Computed values

With r2SCAN+U+rVV10, we obtain for Br12 K4 O1 Ti4 (space group C2/m, no. 12) an electron mass (at 3° from a) of 20 m_e and an electron mass (along b) of 23 m_e.

Calculations on K2Li14Pb3O14 (space group Immm) with r²SCAN yield an electron mass (along a) of 0.46 m_e, an electron mass (along b) of 0.70 m_e and an electron mass (along c) of 0.72 m_e.

Calculations on F14 In3 K5 (space group P4/mnc, no. 128) with r²SCAN yield an electron mass (in the ab plane) of 0.64 m_e and an electron mass (along c) of 0.70 m_e.

Calculations on C<sub>12</sub>H<sub>8</sub>Br<sub>2</sub>O (space group Ccc2, no. 37) with r2SCAN+rVV10 yield an electron mass (along a) of 2.1 m_e, an electron mass (along c) of 3.0 m_e and an electron mass (along b) of 13 m_e.

With r2SCAN+rVV10, we obtain for C<sub>10</sub>H<sub>10</sub>BCl<sub>3</sub>CuF<sub>4</sub>N<sub>2</sub>S<sub>2</sub> (space group P-1, no. 2) an electron mass (at 9° from [110]) of 21 m_e.

With r2SCAN+U, we obtain for F8 Mn2 Zr1 (space group I-4, no. 82) an electron mass (in the ab plane) of 26 m_e.

With r²SCAN, we obtain for Cl1 F6 K1 (space group R-3, no. 148) an electron mass (in the ab plane) of 8.4 m_e and an electron mass (along c) of 4.1 m_e.

With r2SCAN+U, we obtain for Fe5Ge3O12 (space group Fdd2) an electron mass (along b) of 3.8 m_e and an electron mass (along a) of 4.2 m_e.